Simulation summary

cubic As₇In₈Sb (space group #216) / r²SCAN+rVV10 / number of electrons in occupied 5s states per In atom: 1.1 / occupied In 5s band centre relative to EF: -5.92 eV / number of electrons in occupied 5p states per In atom: 1.7 / number of electrons in occupied 5s states per Sb atom: 1.4 / occupied Sb 5s band centre relative to EF: -9.07 eV / number of electrons in occupied 5p states per Sb atom: 3.6
rhombohedral C₁₂H₂₄INaO₆ (space group #148) / r²SCAN+rVV10 / number of electrons in occupied 1s states per H atom: 0.7 / barycentre of the filled part of the H 1s band referenced to the valence band edge Ev: -5.52 eV / number of electrons in occupied 2p states per C atom: 2.7 / barycentre of the filled part of the C 2p band referenced to the valence band edge Ev: -5.97 eV / number of electrons in occupied 2p states per O atom: 4.2 / barycentre of the filled part of the O 2p band referenced to the valence band edge Ev: -4.34 eV
hexagonal Ga₃IrNb₂ (space group #194) / r2SCAN / number of electrons in occupied 4p states per Ga atom: 2.3 / occupied Ga 4p band centre relative to EF: -4.30 eV
Sc6Ni13Ga4 (space group Im-3m) / r2SCAN / number of electrons in occupied 4p states per Ga atom: 2.6 / occupied Ga 4p band centre relative to EF: -3.67 eV
MgZn13 (space group Fm-3c) / r2SCAN / number of electrons in occupied 3d states per Zn atom: 10 / occupied Zn 3d band centre relative to EF: -8.12 eV
orthorhombic CuGa₄RhY₂ (space group #38) / r2SCAN / number of electrons in occupied 4s states per Ga atom: 1.1 / occupied Ga 4s band centre relative to EF: -6.67 eV / number of electrons in occupied 4p states per Ga atom: 2.3 / occupied Ga 4p band centre relative to EF: -2.90 eV
orthorhombic BaBi₂CdRb₂ (space group #26) / r²SCAN+rVV10 / number of electrons in occupied 6s states per Bi atom: 1.8 / barycentre of the filled part of the Bi 6s band referenced to the valence band edge Ev: -9.93 eV / number of electrons in occupied 6p states per Bi atom: 4.7 / barycentre of the filled part of the Bi 6p band referenced to the valence band edge Ev: -1.18 eV
rhombohedral Bi₃InNa₄Te₈ (space group #166) / r²SCAN+rVV10 / number of electrons in occupied 5s states per Te atom: 1.8 / barycentre of the filled part of the Te 5s band referenced to the valence band edge Ev: -10.14 eV / number of electrons in occupied 5p states per Te atom: 4.6 / barycentre of the filled part of the Te 5p band referenced to the valence band edge Ev: -1.59 eV
C19H17NS2 (space group P-1) / r²SCAN+rVV10 / number of electrons in occupied 3p states per S atom: 3.9 / barycentre of the filled part of the S 3p band referenced to the valence band edge Ev: -2.67 eV
orthorhombic GeHf₃N (space group #63) / r2SCAN / number of electrons in occupied 5d states per Hf atom: 2.9 / occupied Hf 5d band centre relative to EF: -2.55 eV / number of electrons in occupied 4s states per Ge atom: 1.3 / occupied Ge 4s band centre relative to EF: -9.39 eV / number of electrons in occupied 4p states per Ge atom: 3.0 / occupied Ge 4p band centre relative to EF: -3.22 eV
tetragonal Ag₃Zr₄ (space group #139) / r2SCAN / number of electrons in occupied 4d states per Zr atom: 3.1 / occupied Zr 4d band centre relative to EF: -1.57 eV / number of electrons in occupied 4d states per Ag atom: 9.7 / occupied Ag 4d band centre relative to EF: -5.39 eV
cubic CaCu₃Ga₂Nb₂O₁₂ (space group #201) / r²SCAN+U / number of electrons in occupied 3d states per Cu atom: 9.2 / barycentre of the filled part of the Cu 3d band referenced to the valence band edge Ev: -3.29 eV / number of electrons in occupied 4s states per Ga atom: 0.5 / barycentre of the filled part of the Ga 4s band referenced to the valence band edge Ev: -6.32 eV / number of electrons in occupied 4p states per Ga atom: 0.7 / barycentre of the filled part of the Ga 4p band referenced to the valence band edge Ev: -4.35 eV